First-principles data

1. ClCoI (I2_12_12_1): r²SCAN+U average volume per atom 33.7 Å³ per atom